Simulation summary

C18H4Cl4As4S4 [P-1, No. 2] by rVV10 (remark: doubtful: the cells may differ in a second way, such as a distortion that only some of them made, so their differences needn't come from the stated change) → harmonic average of the effective mass of holes over crystal directions 3.125 mₑ
C8H4N2Se2 [P21/c, No. 14], with the lattice vectors of C8H4N2S2 by r2SCAN+D3(BJ) → harmonic average of the effective mass of holes over crystal directions 2.231 mₑ
TlAsP2S6 [P21, No. 4] by LMBJ (remark: doubtful) → harmonic average of the effective mass of holes over crystal directions 1.462 mₑ
ZnAl4As4S [R3m, No. 160], (0001) in-plane biaxial strain of -3.6% by MS2 → harmonic average of the effective mass of holes over crystal directions 0.368 mₑ
monoclinic AlNbO4 [C2/m] by AM05 (remark: doubtful) → harmonic average of the effective mass of holes over crystal directions 2.815 mₑ
NaAg2AlH6 [Fm-3m, No. 225] by r²SCAN → harmonic average of the effective mass of holes over crystal directions 0.933 mₑ
Sr3In3Ge2TaO14 [P321, No. 150] by r2SCAN-L (remark: doubtful) → harmonic average of the effective mass of holes over crystal directions 4.557 mₑ
Ag2CdSiS2Se2 [C2, No. 5], (001) in-plane biaxial strain of -0.8% by GGA-PBEsol → harmonic average of the effective mass of holes over crystal directions 0.983 mₑ, median optical transition energy 4.619 eV, E(ε) − E(0) 0.640 meV atom⁻¹, average in-plane stress (tensile positive) -0.501 GPa